First-principles data

Compound	Symmetry	System	Theory	Result
Cs2MgBr4	I4/mmm	-	MACE-MPA-0+D3(BJ) (machine-learned potential)	C44 4.50 GPa; max. Γ phonon freq. (computed cell) 204.4 cm-1; Poisson's ratio (Voigt–Reuss–Hill average) 0.302; longitudinal wave speed cL in a polycrystal 2.709 km/s; aggregate shear-wave velocity VS 1.442 km/s; Debye characteristic temperature from elastic data 144.5 K
MoWSSe₃	P6̄m2, No. 187	Cr_Mo center, 1/6 substitution	r2SCAN+rVV10	a-axis lattice constant 3.259 Å; c lattice constant 25.91 Å; ⟨dNN⟩ (dopant site, 6-fold coordination) 2.438 Å; lattice volume change on a per-atom basis -0.630 %